Computed values

Compound; Theory; Remark; Result
KNdTe2(0001) with a hexagonal Co(0001) overlayer; r²SCAN+rVV10 with HSE06 band edges; "this method failed a lab check: a barrier's change between two metals on one substrate; 4f levels left out"; "n-type barrier height 1.75 eV; p-type barrier height -0.16 eV"
Dy/InAlP2(001) metal-semiconductor junction; r²SCAN with HSE06 band edges; "this method failed a lab check: a barrier's change between two contacts on one III–V crystal; this method failed a lab check: a barrier's change between two nitrides or other such compounds on Si or Ge; 4f levels left out"; "n-type barrier height 0.56 eV; p-type barrier height 1.67 eV"
MoO3(100) with an Au(110) overlayer; r²SCAN+rVV10 with HSE06 band edges; this method failed a lab check: a barrier's change between two metals on one substrate; "n-type barrier height 0.28 eV; p-type barrier height 2.93 eV"
Fm-3m Co2MnAl(100) on I-42m Cu2ZnGeSe4(001); r²SCAN+rVV10 with HSE06 band edges; this method failed a lab check: a barrier's change between two metals on one substrate; "n-type barrier height 0.38 eV; p-type barrier height 0.41 eV"
Ti5Si3/BeTe(001) metal-semiconductor junction; r²SCAN with HSE06 band edges; "this method failed a lab check: a barrier's change between two contacts on one III–V crystal; this method failed a lab check: a barrier's change between two nitrides or other such compounds on Si or Ge"; "n-type barrier height 2.02 eV; p-type barrier height 0.39 eV"
Ta(110)/Ca-ended orthorhombic perovskite-type CaSnO3(010) interface; r²SCAN+rVV10 with HSE06 band edges; -; n-type barrier height -0.11 eV
a-Dy0.7Mg0.3O1.35 gate dielectric on GaN; r²SCAN with hybrid band edges; "a learned potential made the glass; this method failed a lab check: barrier for electrons; 4f levels left out"; conduction band offset (insulator relative to the semiconductor) 1.372 eV
TiCoSb(110) with a CoAl(110) overlayer; r²SCAN+rVV10 with HSE06 band edges; this method failed a lab check: a barrier's change between two metals on one substrate; "n-type barrier height 0.43 eV; p-type barrier height 0.97 eV"